First-principles data

compound, space group, system, theory, remark, result, measured
Hg2SiSe4, I-42m, temperature: 300, Boltzmann equation in the hybrid HSE06, -, average lattice thermal conductivity at room temperature from the Boltzmann transport equation (HSE06) 1.01 W m-1 K-1; HSE06 Boltzmann-transport lattice thermal conductivity κl along the poorest-conducting direction at room temperature 0.98 W m-1 K-1; κL anisotropy (max/min) at room temperature from the HSE06 phonon BTE 1.11; mean frequency-normalised phonon linewidth at room temperature from HSE06 Boltzmann transport 4.84 %; wave-like tunneling fraction of κL at room temperature from the Boltzmann transport equation with HSE06 7.62 %, -
InSiO3, P-31m, temperature: 300, Boltzmann equation in the hybrid HSE06, -, average lattice thermal conductivity at room temperature from the Boltzmann transport equation (HSE06) 27.10 W m-1 K-1; HSE06 Boltzmann-transport lattice thermal conductivity κl along the poorest-conducting direction at room temperature 20.09 W m-1 K-1; κL anisotropy (max/min) at room temperature from the HSE06 phonon BTE 1.52; mean frequency-normalised phonon linewidth at room temperature from HSE06 Boltzmann transport 0.90 %; wave-like tunneling fraction of κL at room temperature from the Boltzmann transport equation with HSE06 1.00 %, -
Ge3Te4, "R-3m, no. 166", temperature: 300, Boltzmann equation in the hybrid HSE06+D3, "without scattering by electrons; metallic, and in good metals electrons carry most of the heat; the lattice part leaves out scattering by electrons, so may be too high", average lattice thermal conductivity at room temperature from the Boltzmann transport equation (HSE06) 2.67 W m-1 K-1; HSE06 Boltzmann-transport lattice thermal conductivity κl along the poorest-conducting direction at room temperature 1.37 W m-1 K-1; κL anisotropy (max/min) at room temperature from the HSE06 phonon BTE 2.42, -
CaSmAlO4, I4mm, temperature: 300, Boltzmann equation in the hybrid HSE06, -, average lattice thermal conductivity at room temperature from the Boltzmann transport equation (HSE06) 6.19 W m-1 K-1; HSE06 Boltzmann-transport lattice thermal conductivity κl along the poorest-conducting direction at room temperature 5.34 W m-1 K-1; κL anisotropy (max/min) at room temperature from the HSE06 phonon BTE 1.24; mean frequency-normalised phonon linewidth at room temperature from HSE06 Boltzmann transport 3.81 %; wave-like tunneling fraction of κL at room temperature from the Boltzmann transport equation with HSE06 10.33 %, -
InSbTe3, R3m, temperature: 300, Boltzmann equation in the hybrid HSE06+D3, without scattering by electrons, average lattice thermal conductivity at room temperature from the Boltzmann transport equation (HSE06) 1.07 W m-1 K-1; HSE06 Boltzmann-transport lattice thermal conductivity κl along the poorest-conducting direction at room temperature 0.53 W m-1 K-1; κL anisotropy (max/min) at room temperature from the HSE06 phonon BTE 2.54, -
rock-salt SrO, "Fm-3m, no. 225", temperature: 300, Boltzmann equation in the hybrid HSE06, -, average lattice thermal conductivity at room temperature from the Boltzmann transport equation (HSE06) 11.64 W m-1 K-1; HSE06 Boltzmann-transport lattice thermal conductivity κl along the poorest-conducting direction at room temperature 11.64 W m-1 K-1; κL anisotropy (max/min) at room temperature from the HSE06 phonon BTE 1.00; mean frequency-normalised phonon linewidth at room temperature from HSE06 Boltzmann transport 2.99 %; wave-like tunneling fraction of κL at room temperature from the Boltzmann transport equation with HSE06 1.00 %, "thermal conductivity = 10 W/(m K) (ceramic, 298 K)"
silver mercury indium telluride AgHg2InTe4, "I-42m, no. 121", temperature: 300, Boltzmann equation in the hybrid HSE06, k-mesh untested, average lattice thermal conductivity at room temperature from the Boltzmann transport equation (HSE06) 1.32 W m-1 K-1; HSE06 Boltzmann-transport lattice thermal conductivity κl along the poorest-conducting direction at room temperature 1.24 W m-1 K-1; κL anisotropy (max/min) at room temperature from the HSE06 phonon BTE 1.10, -
langasite-type Ba3Ga3TaSi2O14, -, temperature: 300, Boltzmann equation in the hybrid HSE06, -, average lattice thermal conductivity at room temperature from the Boltzmann transport equation (HSE06) 2.75 W m-1 K-1; HSE06 Boltzmann-transport lattice thermal conductivity κl along the poorest-conducting direction at room temperature 2.36 W m-1 K-1; κL anisotropy (max/min) at room temperature from the HSE06 phonon BTE 1.50; mean frequency-normalised phonon linewidth at room temperature from HSE06 Boltzmann transport 2.47 %; wave-like tunneling fraction of κL at room temperature from the Boltzmann transport equation with HSE06 13.88 %, -
baddeleyite-type NbON, "P21/c, no. 14", temperature: 300, Boltzmann equation in the hybrid HSE06, -, average lattice thermal conductivity at room temperature from the Boltzmann transport equation (HSE06) 20.57 W m-1 K-1; HSE06 Boltzmann-transport lattice thermal conductivity κl along the poorest-conducting direction at room temperature 19.75 W m-1 K-1; κL anisotropy (max/min) at room temperature from the HSE06 phonon BTE 1.07; mean frequency-normalised phonon linewidth at room temperature from HSE06 Boltzmann transport 0.99 %; wave-like tunneling fraction of κL at room temperature from the Boltzmann transport equation with HSE06 1.85 %, -
cadmium arsenide CdAs2, "I4122, no. 98", temperature: 300, Boltzmann equation in the hybrid HSE06, -, average lattice thermal conductivity at room temperature from the Boltzmann transport equation (HSE06) 3.46 W m-1 K-1; HSE06 Boltzmann-transport lattice thermal conductivity κl along the poorest-conducting direction at room temperature 2.71 W m-1 K-1; κL anisotropy (max/min) at room temperature from the HSE06 phonon BTE 1.83; mean frequency-normalised phonon linewidth at room temperature from HSE06 Boltzmann transport 1.95 %, -
copper mercury indium sulfide Cu2HgIn2S5, "Cm, no. 8", temperature: 300, Boltzmann equation in the hybrid HSE06, -, average lattice thermal conductivity at room temperature from the Boltzmann transport equation (HSE06) 1.87 W m-1 K-1; HSE06 Boltzmann-transport lattice thermal conductivity κl along the poorest-conducting direction at room temperature 1.58 W m-1 K-1; κL anisotropy (max/min) at room temperature from the HSE06 phonon BTE 1.48; mean frequency-normalised phonon linewidth at room temperature from HSE06 Boltzmann transport 3.65 %; wave-like tunneling fraction of κL at room temperature from the Boltzmann transport equation with HSE06 6.06 %, -
InS, Pnnm, temperature: 300, Boltzmann equation in the hybrid HSE06, -, average lattice thermal conductivity at room temperature from the Boltzmann transport equation (HSE06) 6.60 W m-1 K-1; HSE06 Boltzmann-transport lattice thermal conductivity κl along the poorest-conducting direction at room temperature 2.83 W m-1 K-1; κL anisotropy (max/min) at room temperature from the HSE06 phonon BTE 3.44; mean frequency-normalised phonon linewidth at room temperature from HSE06 Boltzmann transport 1.60 %; wave-like tunneling fraction of κL at room temperature from the Boltzmann transport equation with HSE06 1.03 %, -